Calculated properties

Q: What does r²SCAN give for TiSiGe (F222)?
A: The volume is 15 Å³/atom.

Q: What does PET-OMat-S (machine-learned potential) give for NiFe (R-3m)?
A: The E_form is 0.0 eV/atom.

Task: estimate the LDA result for PtPd2NiSi4 (Pm) (-1% biaxial strain in the (001) plane).
Answer: DOS near EF (about ±0.2 eV) 0.288 states/eV per atom, energy relative to the unstrained structure 2.595 meV atom⁻¹ and mean biaxial stress (tension positive) -2.643 GPa

Q: What does PBEsol give for a 2D sheet of vanadium(III) oxybromide (VOBr)?
A: The DOS near EF (about ±0.2 eV) is 0.828 states/eV per atom, the spin polarisation in the vicinity of the Fermi level is 100 % and the largest single-site spin moment (m_max) is 1.832 μ_B.